Simulation summary

Ti-Mo compound TiMo (space group Pmmn), (010) surface, 6.7 Å film
functional: EAM (force field)
surface energy: 1.74 J/m²

gallium oxide (Ga2O3) (space group R3m), Sn substituting for Ga (5-fold site), 1 in 14
functional: LAK
remark: doubtful: it includes the strain energy of another functional's geometry
substitution energy: 3.18 eV

titanium gallium carbide (Ti3GaC) (space group Cmmm), neutral Ti-on-Ga antisite defect, 30-atom cell
functional: r2SCAN
mean outward shift of the defect site's first shell of neighbours: 0.008 Å
largest shift of a host atom: 0.161 Å

Nb-Cr-Fe compound Nb2CrFe3 (space group P63/mmc)
functional: PBEsol
volume: 12.6 Å³ per atom

Ti-Ta-Nb compound TiTa6Nb2 (space group P-3m1), (11-20) surface, 9.2 Å film
functional: HSE06
remark: doubtful
density of states within about 0.2 eV of the Fermi level: 0.989 states/eV per atom

praseodymium copper germanide (PrCu2Ge2) (space group I4/mmm), (100) surface, 4.1 Å film
functional: r2SCAN
surface energy: 1.35 J/m²

(110) rock-salt LiI surface, 10.5 Å film
functional: GW (G0W0 from r²SCAN)
computed band gap: 6.16 eV
lab value: bulk LiI (rock salt, Fm-3m): band gap 6.1 eV (mostly low-temperature values)

KLaHfZrO6 (space group Cm)
functional: LDA
remark: doubtful: it includes the strain energy of another functional's geometry
energy of mixing from KLaZr2O6 and KLaHf2O6 in the C2/m structure: -0.229 meV/atom

Te2O3F2 (space group P-1), atomically thin sheet, 2 layers
functional: PET-OMAD-S+D3(BJ) (machine-learned potential)
cleavage energy: 0.75 J/m²

TiMnSe4 (space group C2/m)
functional: vdW-DF2
density of states within about 0.2 eV of the Fermi level: 0.410 states/eV per atom
spin polarisation near the Fermi level: -22.49 %
largest spin moment on one atom: 2.726 μB

CaHfIr (space group P4/nmm), (100) surface, 9.0 Å film
functional: PBEsol
density of states within about 0.2 eV of the Fermi level: 0.925 states/eV per atom

Cs2MoOCl5 (space group I4mm), (100) surface, 3.6 Å film
functional: HSE06
net moment: 0.11 μB per atom

Mo-Ag compound Mo5Ag (space group P2/m)
functional: r2SCAN
energy of formation: 0.25 eV per atom

Sr3Mg4Y (space group P4/mmm)
functional: LDA
density of states within about 0.4 eV of the Fermi level: 0.897 states/eV per atom

Rh-Pt-Al compound RhPt4Al5 (space group P4/m), (101) surface, 5.6 Å film
functional: LDA
work function: 4.56 eV

wurtzite-stannite Cu2ZnGeS4, Pt substituting for Cu, 1 in 8
functional: r2SCAN
substitution energy: 1.66 eV

In2B5N7 (space group Cm)
functional: HSE06
computed widest gap near the Fermi level: 1.683 eV
computed gap between filled and empty levels: 1.683 eV

HfSn3S4Se4 (space group P3m1), neutral Hf-on-Sn antisite (site 1 of 3), 36-atom cell, from the pure elements
functional: LDA
remark: doubtful: it includes the strain energy of another functional's geometry
defect formation energy: -2.81 eV

YScAs (space group P4/nmm)
functional: PBEsol
volume: 21.5 Å³ per atom

W-Al compound WAl5 (space group P6322), In substituting for W, 1 in 8
functional: PBEsol
density of states within about 0.4 eV of the Fermi level: 0.290 states/eV per atom

calcium yttrium oxide (CaY2O2) (space group I4/mmm)
functional: HSE06
computed band gap: 0.00 eV

Ti-Mo-Zn compound Ti5MoZn4 (space group P4/mmm), neutral Mo-on-Ti antisite defect (site 3 of 3), 40-atom cell
functional: r²SCAN+rVV10+SOC
density of states within about 0.4 eV of the Fermi level: 0.721 states/eV per atom

Rh-Al compound Rh2Al5 (space group P63/mmc), Sn substituting for Al (next to 8 Al and 4 Rh), 1 in 20
functional: SevenNet-0 (machine-learned potential)
substitution energy: 0.89 eV

Al2O3 (space group C2/c), (001) surface, 11.6 Å film
functional: r2SCAN
electron affinity: 2.04 eV
lab value: Al2O3 (phase not stated): electron affinity 1.35 eV

(11-20) InGa3PAs3 surface (space group R3m), 8.1 Å film
functional: HSE06
surface energy: 0.59 J/m²

yttrium platinum copper germanide (Y2Pt4CuGe3) (space group P-4m2), neutral Pt interstitial, 30-atom cell, from the pure elements
functional: r2SCAN
defect formation energy: 0.97 eV

strontium palladium silver antimonide (Sr2PdAg3Sb4) (space group P-4m2), Ni substituting for Ag (5-fold site), 16.7% Ni
functional: r2SCAN
density of states within about 0.4 eV of the Fermi level: 0.369 states/eV per atom

Ca-Ga-Sn compound CaGa2Sn (space group Pnma), Ge substituting for Sn, 1 in 8
functional: HSE06
density of states within about 0.4 eV of the Fermi level: 0.197 states/eV per atom

titanium tantalum carbide (Ti5Ta3C4) (space group Cm), N substituting for C (next to 2 Ta and 4 Ti), 1 in 8
functional: HSE06
remark: doubtful: it includes the strain energy of another functional's geometry
substitution energy: -1.29 eV

InAl3P3As (space group Cm)
functional: OFR2
computed widest gap near the Fermi level: 1.605 eV
computed gap between filled and empty levels: 1.605 eV

MgZn5S5Te (space group P3m1), As substituting for S (site 5 of 5), 1 in 15
functional: PBEsol
remark: doubtful
net spin moment of the cell: 0.499 μB
largest spin moment on one atom: 0.058 μB

Au-Ag-In compound Au6Ag5In (space group Immm), (001) surface, 12.2 Å film
functional: HSE06
work function: 4.43 eV